First-principles data

Task: estimate the r²SCAN result for W$_2$Os$_4$GaSn in P4/mmm, No. 123 (remark: doubtful: it includes the strain energy of another functional's geometry).
Answer: WOs$_2$Ga–WOs$_2$Sn mixing energy (P4/mmm endmembers as reference) 22.46 meV per atom

Task: estimate the PET-OMAD-S (machine-learned potential) result for W4Os8GaSn3 in I4/mmm (remark: doubtful: the cell and its end members may not have kept one structure).
Answer: WOs$_2$Ga–WOs$_2$Sn mixing energy (P4/mmm endmembers as reference) 8.998 meV per atom